Calculated properties

| Crystal | System | Functional | Remark | Result |
|---|---|---|---|---|
| V_Ge center in the near-interface region of SiO2-on-Si0.75Ge0.25(110) with Si0.75Ge0.25 strained in plane to Si | d = 4.6 Å from interface 2 into Si0.75Ge0.25, NN: 4 Si | HSE06 hybrid DFT | one site in one model; a metastable level; the defect moves or rebonds away from this site; a nearby site is lower; a lower state of another sort isn't counted; this method missed its lab check; includes rebonding | vertical transition level relative to the valence band maximum of Si0.75Ge0.25, q = +1 → 0 0.11 eV; offset ΔQ of the potential energy minima in the configuration coordinate diagram, +1/0 14.8 amu^½ Å |
| V_Ge near the interface of HfO2 over SiO2 on Si0.75Ge0.25(001) biaxially strained to Si | 1.7 Å deep in Si0.75Ge0.25 at the lower interface 4, Si0.75Ge0.25(001)/SiO2, 4 Si neighbours | HSE06 hybrid DFT | one site in one model; one charge is only metastable; the defect moves or rebonds away from this site; its rebonding leaves an atom further out short of a bond; not converged with the cell's size; this method missed its lab check | vertical transition level relative to the valence band maximum of Si0.75Ge0.25, q = +2 → +1 -0.10 eV; E_rel (q: +2 → +1, after the vertical transition) 0.14 eV; offset ΔQ of the potential energy minima in the configuration coordinate diagram, +2/+1 2.8 amu^½ Å |